DFT results

r2SCAN meta-GGA predicts that the (001) surface of MoRu2 (Cmcm) has a workfunction of 4.62 eV.
r2SCAN meta-GGA gives SrCaSi (Pnma) an enthalpy of formation of -0.55 eV atom⁻¹.
r2SCAN meta-GGA gives NiPdSi2 (P21/m) an enthalpy of formation of -0.47 eV atom⁻¹.
r2SCAN meta-GGA predicts that cubic sodium tungsten bronze (NaWO₃) has a density of 7.27 g/cm3, an energy relative to the most stable decomposition products of 4 meV per atom, a cohesive energy of the solid of 5.80 eV atom⁻¹ and a density of states at the Fermi energy of 0.19 per eV per atom.
r2SCAN+rVV10 gives CuNbF₆ (102) (P4₂/mcm, No. 132) a surface energy σ of 0.24 J m⁻².
r2SCAN meta-GGA predicts that Na₄Pt₃O₈ (R3̄m, No. 166) has a volume of 12.6 Å^3/atom.
HSE06 hybrid DFT predicts that AgInSiSe4 (I-4) has a theoretical smallest direct gap of 2.49 eV, a density of 4.82 g/cm3 and an energy relative to the most stable decomposition products of 9 meV per atom.
r2SCAN+rVV10 predicts that MgCoGe (P4/nmm, No. 129) (remark: the magnetic order is undecided) has a site magnetic moment (max.) of 0.23 Bohr magnetons, a magnetisation μ_0M of 0.00 T, a spin polarization ratio at the Fermi energy (absolute value) of 0.00 % and an energy of the lowest non-ferromagnetic order relative to the ferromagnetic state of 0.0 meV per magnetic atom.
r2SCAN meta-GGA predicts that Y₄Pd₃Pb₄ (R3, No. 146) has a volume of 26.5 Å^3/atom.
r2SCAN+DMFT at 600 K with a fixed double counting, paramagnetic gives Zr2Fe3Ga (P63/mmc) a DMFT spectral gap in the paramagnetic state of 0.0 eV and a largest long-lived local moment along one axis in paramagnetic DMFT of 1.07 Bohr magnetons.
r2SCAN meta-GGA gives Fe₅Ga₂Si (I4/mmm, No. 139) a density of 7.58 g/cm3, an energy relative to the most stable decomposition products of 46 meV per atom, a cohesive energy of the solid of 4.33 eV atom⁻¹ and a density of states at the Fermi energy of 0.54 per eV per atom.
r2SCANh gives ScInTe₃ (Cmc2₁, No. 36) a theoretical smallest direct gap of 1.47 eV, a theoretical E_gap with SO coupling of 1.08 eV, a density of 5.253 g/cm3 and an energy relative to the most stable decomposition products of 14 meV per atom.
r2SCAN meta-GGA gives SrZn(CO₃)₂ (R3̄, No. 148) an enthalpy of formation of -2.00 eV atom⁻¹.
HSE06 hybrid DFT predicts that Cs₃SbS₃ (P2₁3, No. 198) has a theoretical bandgap energy of 3.53 eV.
r2SCAN meta-GGA gives MgCu2-type CaAl₂ (331) a surface energy σ of 1.00 J m⁻².
r2SCAN+rVV10 gives chalcopyrite ZnSnAs₂ an enthalpy of formation of -0.25 eV atom⁻¹. In the lab, ZnSnAs2 (I-42d) shows a formation enthalpy of -58.6 kJ/mol.
r2SCAN+U predicts that Ge₂MoO₆ (C2/c, No. 15) has a density of 4.70 g/cm3 and an energy relative to the most stable decomposition products of 109 meV per atom.
an optimally tuned hybrid gives P₂S₃ (C2/m, No. 12) a theoretical bandgap energy of 0.63 eV.
r2SCAN meta-GGA gives Si₂BP (Pmm2, No. 25) an enthalpy of formation of -0.06 eV atom⁻¹.
r2SCAN+rVV10 gives C₄N₄S₃ (111̄) (P2₁/m, No. 11) a surface energy σ of 0.15 J m⁻².
r2SCAN meta-GGA gives Cr₃NbS₈ (R3̄m, No. 166) a shear modulus of 25 GPa and a Young's modulus (Y) of 65 GPa.
r2SCAN meta-GGA gives CaGeN (111) (P4/nmm, No. 129) a surface energy σ of 0.71 J m⁻².
r2SCAN+rVV10 gives BaZr(BO₃)₂ (R3̄, No. 148) a density of 4.44 g/cm3, an energy relative to the most stable decomposition products of -9 meV per atom and a cohesive energy of the solid of 7.01 eV atom⁻¹.
r2SCAN meta-GGA predicts that Sc₂RhSn₆ (Cmmm, No. 65) has a density of 7.28 g/cm3, an energy relative to the most stable decomposition products of 26 meV per atom, a cohesive energy of the solid of 4.07 eV atom⁻¹ and a density of states at the Fermi energy of 0.48 per eV per atom.